Calculated properties

compound, symmetry, system, theory, remark, result
sapphire (Al2O3), -, "O vacancy neighboring a F-for-O substitution, overall spin moment 0 μB when the defect charge is -1, 1 μB when it is -2", HSE06, the same atoms are lower as another defect, mass-weighted displacement ΔQ between charge states -1 and -2 1.89 amu^½ Å; ΔR_max between charge states -1 and -2 0.21 Å
β-Si3N4, P63/m, "C on N's site next to interstitial H, on the N site with 3 Si neighbours at a mean 1.74 Å, net spin 1 μB at charge -1 and 0 μB at charge -2, in a metastable form at charge -1", HISS, one charge is never the lowest (negative U); the pair isn't bound at some charges, mass-weighted displacement ΔQ between charge states -1 and -2 1.53 amu^½ Å; ΔR_max between charge states -1 and -2 1.03 Å
alpha-quartz SiO2, -, "Sn-for-Si substitution neighboring a Ge-for-Si substitution, overall spin moment 0 μB when the defect charge is 0, 1 μB when it is -1", DD-r²SCAN, the same atoms are lower as another defect, mass-weighted displacement ΔQ between charge states 0 and -1 6.03 amu^½ Å; ΔR_max between charge states 0 and -1 0.69 Å
monoclinic HfO2, P21/c, "O self-interstitial neighboring the H interstitial, overall spin moment 1 μB when the defect charge is +2, 0 μB when it is +1, metastable arrangement when it is +2", HSE06, the pair isn't bound at some charges; one charge is only metastable, mass-weighted displacement ΔQ between charge states +2 and +1 3.15 amu^½ Å; ΔR_max between charge states +2 and +1 0.14 Å
ordered Hf0.5Zr0.5O2, Pc, "H interstitial neighboring an Al-for-Zr substitution, overall spin moment 0 μB when the defect charge is 0, 1 μB when it is -1", HISS, one charge is never the lowest (negative U), mass-weighted displacement ΔQ between charge states 0 and -1 2.01 amu^½ Å; ΔR_max between charge states 0 and -1 0.17 Å
4H-SiC, P63mc, "P on C's site next to interstitial C, on the quasi-cubic site of C, net spin 0 μB at charge +3 and 1 μB at charge +2, in a metastable form at charge +3", HSE06, it has rearranged away from the named sites; the pair isn't bound at some charges, mass-weighted displacement ΔQ between charge states +3 and +2 3.97 amu^½ Å; ΔR_max between charge states +3 and +2 0.84 Å
GaN, -, "Ga vacancy neighboring a Fe-for-Ga substitution, overall spin moment 2 μB when the defect charge is 0, 3 μB when it is -1", HSE06, the spin is unsure; may be a broken-symmetry spin state, mass-weighted displacement ΔQ between charge states 0 and -1 1.64 amu^½ Å; ΔR_max between charge states 0 and -1 0.11 Å